First-principles data

Task: estimate the MACE-MPA-0 (machine-learned potential) result for double perovskite LiLa2NbO6 (-0.5% biaxial strain in the (001) plane).
Answer: volume per atom 13.2 Å³ per atom

Q: What does PBEsol give for rhombohedral Ca2CdTeO6 (No. 146) (remark: without LO-TO splitting)?
A: The highest optical phonon frequency at Γ is 673 cm^-1.

Q: What does LDA give for monoclinic Sr2Ge4Te5S (No. 12)?
A: The m_e* is 0.12 m0.

Task: estimate the PBEsol result for cubic W-Mo-Pt-Al compound WMoPtAl (No. 216) (remark: without LO-TO splitting).
Answer: highest optical phonon frequency at Γ 295 cm^-1

Task: estimate the TM result for tetragonal Ru-Pt-Cu-Al compound Ru3PtCu2Al6 (No. 107).
Answer: electronic density of states near the Fermi level (within about 0.4 eV) 0.306 states/eV per atom

Q: What does WC give for trigonal B2NP (No. 156)?
A: The θ_D from elastic constants is 1236 K.

Task: estimate the r²SCAN result for tetragonal Ta-Mo-Ru-Rh compound TaMoRu4Rh2 (No. 123).
Answer: ρ(300 K) 15.4 uOhm cm

Task: estimate the r2SCAN+D3(BJ) result for Ti2ZrS4Se2 (P3m1) (-0.5% biaxial strain in the (0001) plane).
Answer: cell parameter a 3.525 Å, lattice parameter c 17.59 Å, volumetric mass density 4.149 g/cm³, mean nearest-neighbour distance 2.493 Å, distance from sulfur to the closest atom in its first coordination shell 2.419 Å and maximum first-shell bond length around sulfur 2.518 Å

Q: What does r²SCAN give for rhombohedral In3Ga4P6As (No. 160) (-3% biaxial strain in the (0001) plane)?
A: The volume per atom is 21.9 Å³ per atom.

Q: What does v2-sregTM give for rhombohedral La-Ir-Cu-Zn compound LaIrCuZn (No. 160) (on the lattice of SrIrCuZn)?
A: The electronic density of states near the Fermi level (within about 0.2 eV) is 0.505 states/eV per atom and the avg. Fermi velocity v_F is 4.219 10⁵ m/s.

Task: estimate the GFN1-xTB (tight binding) result for rhombohedral Ga2Al2BAs5 (No. 160).
Answer: volume per atom 20.9 Å³ per atom

Q: What does AM05 give for LaAlF6 (R-3)?
A: The c12 is 25.09 GPa and the c13 is 56.54 GPa.